Simulation summary

4H-silicon carbide (space group P63mc, no. 186), Be substitutional on Si paired with a vanadium substitutional on Si, 4H, charge -1, sites Si[4 C, 1.88–1.89 Å] and Si[4 C, 1.89–1.90 Å]; r²SCAN (remark: such values missed their lab check); initial-state C 1s binding-energy shift from the perfect crystal (one atom 1.2 Å from the defect's centre) -0.52 eV; initial-state C 1s binding-energy shift from the perfect crystal (one atom 2.0 Å from the defect's centre) -1.12 eV; initial-state C 1s binding-energy shift from the perfect crystal (mean over 2 atoms 2.5 Å from the defect's centre) -0.23 eV; initial-state Si 2p binding-energy shift from the perfect crystal (mean over 2 atoms 2.6 Å from the defect's centre) -0.45 eV; initial-state C 1s binding-energy shift from the perfect crystal (mean over 2 atoms 2.9 Å from the defect's centre) -1.27 eV; initial-state C 1s binding-energy shift from the perfect crystal (one atom 3.4 Å from the defect's centre) -0.08 eV